With DFT-r2SCAN, we obtain for Y4CuS2 (space group Cmcm) (remark: metallic, and in good metals electrons carry most of the heat) a Pugh's ratio B/G of 1.78, a v_l of 5.24 km s⁻¹, a transverse speed of sound of 2.97 km s⁻¹, a mean sound speed of 3.30 km s⁻¹, a Debye temperature θ_D of 342 K and a minimum lattice thermal conductivity κ_min of 0.75 W/m·K.

Calculations on Y2Ge3 (space group Immm) with DFT-r2SCAN (remark: metallic, and in good metals electrons carry most of the heat) yield a Pugh's ratio B/G of 1.55, a v_l of 4.96 km s⁻¹, a transverse speed of sound of 2.92 km s⁻¹, a mean sound speed of 3.24 km s⁻¹, a Debye temperature θ_D of 345 K and a minimum lattice thermal conductivity κ_min of 0.77 W/m·K.

Calculations on Ta2Nb5Mo (space group I4/mmm) with DFT-r2SCAN (remark: metallic, and in good metals electrons carry most of the heat) yield a Pugh's ratio B/G of 6.67, a v_l of 4.61 km s⁻¹, a transverse speed of sound of 1.63 km s⁻¹, a mean sound speed of 1.85 km s⁻¹, a Debye temperature θ_D of 212 K and a minimum lattice thermal conductivity κ_min of 0.65 W/m·K.

Calculations on Nb2Fe3Zn (space group R-3m) with DFT-r2SCAN (remark: metallic, and in good metals electrons carry most of the heat) yield a Pugh's ratio B/G of 1.90, a v_l of 5.82 km s⁻¹, a transverse speed of sound of 3.24 km s⁻¹, a mean sound speed of 3.61 km s⁻¹, a Debye temperature θ_D of 448 K and a minimum lattice thermal conductivity κ_min of 1.2 W/m·K.

With DFT-r2SCAN, we obtain for Ba2DyCu4O8 (space group Cmmm) (remark: metallic, and in good metals electrons carry most of the heat) a Pugh's ratio B/G of 2.34, a v_l of 5.26 km s⁻¹, a transverse speed of sound of 2.74 km s⁻¹, a mean sound speed of 3.07 km s⁻¹, a Debye temperature θ_D of 385 K and a minimum lattice thermal conductivity κ_min of 1.1 W/m·K. Measurements on it find a Debye temperature of 445 K (Dy124, calorimetric, effective value at 100 K, specific heat).

With DFT-r2SCAN, we obtain for Sr16Cu8O23 (space group P-1) a Pugh's ratio B/G of 1.79, a v_l of 5.73 km s⁻¹, a transverse speed of sound of 3.24 km s⁻¹, a mean sound speed of 3.60 km s⁻¹, a Debye temperature θ_D of 437 K and a minimum lattice thermal conductivity κ_min of 1.1 W/m·K.

With r2SCAN+U, we obtain for Sc3MoO6 (space group R-3) a Pugh's ratio B/G of 2.48, a v_l of 7.95 km s⁻¹, a transverse speed of sound of 4.07 km s⁻¹, a mean sound speed of 4.56 km s⁻¹, a Debye temperature θ_D of 592 K and a minimum lattice thermal conductivity κ_min of 1.7 W/m·K.

With DFT-r2SCAN, we obtain for YIn(PO4)2 (space group I-4m2) a Pugh's ratio B/G of 2.33, a v_l of 7.10 km s⁻¹, a transverse speed of sound of 3.71 km s⁻¹, a mean sound speed of 4.15 km s⁻¹, a Debye temperature θ_D of 547 K and a minimum lattice thermal conductivity κ_min of 1.6 W/m·K.

Calculations on HfTiN2 (space group P63/mmc) with DFT-r2SCAN (remark: metallic, and in good metals electrons carry most of the heat) yield a Pugh's ratio B/G of 1.41, a v_l of 7.23 km s⁻¹, a transverse speed of sound of 4.36 km s⁻¹, a mean sound speed of 4.82 km s⁻¹, a Debye temperature θ_D of 652 K and a minimum lattice thermal conductivity κ_min of 1.8 W/m·K.

Calculations on La3Y2Au3 (space group Immm) with DFT-r2SCAN (remark: metallic, and in good metals electrons carry most of the heat) yield a Pugh's ratio B/G of 2.75, a v_l of 3.13 km s⁻¹, a transverse speed of sound of 1.55 km s⁻¹, a mean sound speed of 1.74 km s⁻¹, a Debye temperature θ_D of 170 K and a minimum lattice thermal conductivity κ_min of 0.37 W/m·K.

Calculations on SrBi2IrO6 (space group P21/c) with DFT-r2SCAN yield a Pugh's ratio B/G of 1.87, a v_l of 3.88 km s⁻¹, a transverse speed of sound of 2.17 km s⁻¹, a mean sound speed of 2.41 km s⁻¹, a Debye temperature θ_D of 293 K and a minimum lattice thermal conductivity κ_min of 0.76 W/m·K.

Calculations on BaPr2MnS5 (space group I4/mcm) with DFT-r2SCAN yield a Pugh's ratio B/G of 1.90, a v_l of 4.68 km s⁻¹, a transverse speed of sound of 2.60 km s⁻¹, a mean sound speed of 2.89 km s⁻¹, a Debye temperature θ_D of 298 K and a minimum lattice thermal conductivity κ_min of 0.65 W/m·K.

With DFT-r2SCAN, we obtain for NiRuRh6 (space group P4/mmm) (remark: metallic, and in good metals electrons carry most of the heat) a Pugh's ratio B/G of 1.72, a v_l of 6.34 km s⁻¹, a transverse speed of sound of 3.63 km s⁻¹, a mean sound speed of 4.03 km s⁻¹, a Debye temperature θ_D of 506 K and a minimum lattice thermal conductivity κ_min of 1.3 W/m·K.

Calculations on chalcopyrite CdSiAs2 with DFT-r2SCAN yield a Pugh's ratio B/G of 1.97, a v_l of 4.77 km s⁻¹, a transverse speed of sound of 2.63 km s⁻¹, a mean sound speed of 2.93 km s⁻¹, a Debye temperature θ_D of 302 K and a minimum lattice thermal conductivity κ_min of 0.67 W/m·K.

With DFT-r2SCAN, we obtain for Hf13S24 (space group P-1) (remark: metallic, and in good metals electrons carry most of the heat) a Pugh's ratio B/G of 1.38, a v_l of 3.73 km s⁻¹, a transverse speed of sound of 2.26 km s⁻¹, a mean sound speed of 2.50 km s⁻¹, a Debye temperature θ_D of 265 K and a minimum lattice thermal conductivity κ_min of 0.58 W/m·K.

With DFT-r2SCAN, we obtain for CaAsP2 (space group P-1) a Pugh's ratio B/G of 1.70, a v_l of 5.21 km s⁻¹, a transverse speed of sound of 2.99 km s⁻¹, a mean sound speed of 3.32 km s⁻¹, a Debye temperature θ_D of 356 K and a minimum lattice thermal conductivity κ_min of 0.81 W/m·K.